| Crystal | System | Method | Remark | Initial-state ΔBE(C 1s) due to the defect (single atom, 3rd highest ΔBE of 3 site types 3.1 Å from defect center) [eV] | Initial-state C 1s core-electron binding energy shift (ΔCEBE) induced by the defect on one atom lying 3.1 Å from its centre, the 2nd of 3 classes at that radius from highest to lowest value [eV] | Defect-induced C 1s core-level binding energy shift (initial-state approximation, single atom at 3.1 Å from the defect centre, highest-valued of 3 groups there) [eV] | Change in initial-state Si 2p binding energy caused by the defect at one atom 3.2 Å from its centre [eV] | Defect-induced ΔEB(C 1s) (initial state, averaged over 4 atoms 3.2 Å from the defect center, lower of 2 distinct values there) [eV] | Defect-induced initial-state C 1s binding-energy shift for one atom 3.2 Å from the defect center (higher-valued of 2 site types at that distance) [eV] |
|---|---|---|---|---|---|---|---|---|---|
| SiO2/4H-SiC(1-100) interface | C vacancy (charge -2; 3.7 Å into the 4H-SiC from the interface; nearest its centre are Si at 1.3 Å, Si at 1.8 Å and Si at 1.9 Å) in a stack | PBEsol on HSE06 geometries | atoms' shifts narrowly missed their lab check; one small model of the interface | -1.09 | -0.95 | -0.70 | -0.94 | -0.97 | -0.90 |